Calculated properties

Calculations on NiVSi (F$\bar{4}$3m) (+4.5% biaxial strain in the (111) plane) with MACE-MPA-0 (machine-learned potential) yield a strain energy per atom of 44.76 meV atom⁻¹ and a ⟨σ$_∥$⟩ (tension positive) of 10.88 GPa.
With PBE, we obtain for ordered Mg$_{0.5}$Zn$_{0.5}$O (P3m1) (+1.6% uniaxial strain along [0001]) a strain energy per atom of 1.129 meV atom⁻¹ and a uniaxial stress (tension positive) of 2.023 GPa.
Calculations on Co$_2$VTiSi$_2$ (P2$_1$/m) (-2% biaxial strain in the (001) plane) with MACE-MPA-0 (machine-learned potential) yield a strain energy per atom of 8.855 meV atom⁻¹ and a ⟨σ$_∥$⟩ (tension positive) of -5.686 GPa.
With Stillinger-Weber (force field), we obtain for ZnHg$_2$S$_2$Se (P3m1) (-3% uniaxial strain along [1-100], other dimensions held) a strain energy per atom of 7.125 meV atom⁻¹ and a uniaxial stress (tension positive) of -3.112 GPa.
Calculations on Si4CGe3 (Amm2) (+1.6% uniaxial strain along [010]) with PBEsol yield a strain energy per atom of 2.279 meV atom⁻¹ and a uniaxial stress (tension positive) of 2.461 GPa.
Calculations on Al$_2$Ni$_3$Ti$_3$ (Pm) (-2% uniaxial strain along [001]) with PET-OMat-S (machine-learned potential) yield a strain energy per atom of 2.938 meV atom⁻¹ and a uniaxial stress (tension positive) of -3.441 GPa.
Calculations on ordered Si$_{2.5}$Ge$_{0.5}$N$_4$ (Cc) (-2.4% uniaxial strain along [100], other dimensions held) with PET-MAD-S 1.6 (machine-learned potential) yield a strain energy per atom of 7.601 meV atom⁻¹ and a uniaxial stress (tension positive) of -9.550 GPa.
Calculations on ordered NbAs$_{0.5}$P$_{0.5}$ (Imm2) (+1% biaxial strain in the (001) plane) with PBE yield a strain energy per atom of 3.362 meV atom⁻¹ and a ⟨σ$_∥$⟩ (tension positive) of 3.218 GPa.
With LAK, we obtain for wurtzite SiC (+1.5% biaxial strain in the (0001) plane) a strain energy per atom of 8.726 meV atom⁻¹ and a ⟨σ$_∥$⟩ (tension positive) of 8.822 GPa.
With GFN1-xTB (tight binding), we obtain for ordered Si$_{0.5}$Ge$_{0.25}$Sn$_{0.25}$ (P3m1) (+2.4% biaxial strain in the (10-10) plane) a strain energy per atom of 10.35 meV atom⁻¹ and a ⟨σ$_∥$⟩ (tension positive) of 2.691 GPa.
Calculations on Sn$_2$KAsBr$_2$ (P$\bar{6}$m2) (+3.6% shear strain between [0001] and [11-20]) with PET-MAD-S 1.6 (machine-learned potential) yield a strain energy per atom of 2.556 meV atom⁻¹ and a τ of 0.724 GPa.
With Stillinger-Weber (force field), we obtain for CdZnSSe (P3m1) (+1% biaxial strain in the (0001) plane) a strain energy per atom of 2.025 meV atom⁻¹ and a ⟨σ$_∥$⟩ (tension positive) of 1.364 GPa.
Calculations on rutile TiO2 (P42/mnm) (+2% uniaxial strain along [001]) with r2SCAN yield a strain energy per atom of 4.892 meV atom⁻¹ and a uniaxial stress (tension positive) of 7.619 GPa.
Calculations on NaGe$_5$ (P$\bar{4}$2$_1$m) (-2% uniaxial strain along [110]) with LDA (remark: doubtful) yield a strain energy per atom of 3.796 meV atom⁻¹.
Calculations on Pt3Ni3GeSi5 (Pm) (+3.6% shear strain between [010] and [001]) with PBEsol yield a strain energy per atom of 5.362 meV atom⁻¹ and a τ of 3.651 GPa.
Calculations on SnTiCaSrO$_6$ (I$\bar{4}$) (-0.5% biaxial strain in the (100) plane) with rigid-ion Morse (force field) yield a strain energy per atom of 0.633 meV atom⁻¹ and a ⟨σ$_∥$⟩ (tension positive) of -1.662 GPa.
Calculations on Pb$_4$S$_2$SeTe (R3m) (-1% biaxial strain in the (0001) plane) with PBE yield a strain energy per atom of 1.381 meV atom⁻¹ and a ⟨σ$_∥$⟩ (tension positive) of -0.728 GPa.
With Tersoff (force field), we obtain for Ge$_5$Si$_9$ (Imm2) (+2.25% shear strain between [100] and [001]) a strain energy per atom of 2.265 meV atom⁻¹ and a τ of 1.539 GPa.
Calculations on RuO$_4$ (C2/c) (-0.75% biaxial strain in the (100) plane) with PET-MAD-S 1.6+D3(BJ) (machine-learned potential) yield a strain energy per atom of 0.127 meV atom⁻¹ and a ⟨σ$_∥$⟩ (tension positive) of -0.178 GPa.
Calculations on BaIn2 (P4/nmm) (-4.5% uniaxial strain along [110], other dimensions held) with PBEsol yield a strain energy per atom of 13.40 meV atom⁻¹ and a uniaxial stress (tension positive) of -3.031 GPa.
With rev-vdW-DF2, we obtain for Ge$_4$S$_2$SeTe (Pm) (+2% biaxial strain in the (001) plane, other dimensions held) (remark: doubtful) a strain energy per atom of 4.817 meV atom⁻¹.
Calculations on Co$_3$Te$_4$ (Fd$\bar{3}$m) (+3% biaxial strain in the (001) plane, other dimensions held) with SevenNet-l3i5 (machine-learned potential) yield a strain energy per atom of 25.26 meV atom⁻¹ and a ⟨σ$_∥$⟩ (tension positive) of 5.997 GPa.
Calculations on InGaS2 (P-6m2) (+1.5% uniaxial strain along [0001]) with PBE+D3(BJ) yield a strain energy per atom of 0.423 meV atom⁻¹ and a uniaxial stress (tension positive) of 0.479 GPa.
Calculations on GeSi$_5$C$_6$ (P3m1) (-3% biaxial strain in the (0001) plane) with PBEsol yield a strain energy per atom of 37.05 meV atom⁻¹ and a ⟨σ$_∥$⟩ (tension positive) of -19.50 GPa.